We ran r²SCAN on LT-zirconium molybdate and found that its computed band gap E_g is 3.6 eV.
We ran DFT-LDA on L12 NbCo3 (Pm-3m) and found that its computed band gap E_g is 0.0 eV.
When MgCd2HgSeTe3 (Cm) is calculated with HSE, the computed band gap E_g is 1.2 eV.
When InGaAlP3 (P3m1) (+0.5% equibiaxial strain in (0001)) is calculated with DFT-LDA, the computed band gap E_g is 0.9 eV.
We ran HSE12 on Co3TlAl2 (P4/mmm) (on the lattice of Co3GeAl2) and found that its computed band gap E_g is 0.0 eV.
We ran GW (G₀W₀@HSE06) on Cd2SSe (P-4m2) (+4.5% biaxial strain in (110), no Poisson relaxation) and found that its computed band gap E_g is 1.7 eV.
When Mg2ZnO3 (I4/mmm) (+1.2% uniaxial strain along [110]) is calculated with PBE0, the computed band gap E_g is 5.0 eV.
When hafnium disulphide (HfS2) (C2/m) is calculated with evGW0@r2SCAN, the computed band gap E_g is 2.1 eV. When HfS2 (P-3m1) is measured, the band gap is 1.9 eV.